Computed values

Q: What does PET-OMAD-S (machine-learned potential) give for Sn4Sc4Mg4PN11 (P1, triclinic) (close pair)?
A: The defect–defect interaction energy (negative if attractive) is 0.098 eV.

Q: What does r2SCAN0 give for Be8PO7 (Cc, monoclinic) (middle pair) (remark: doubtful: it includes the strain energy of another functional's geometry)?
A: The defect–defect interaction energy (negative if attractive) is -1.437 eV.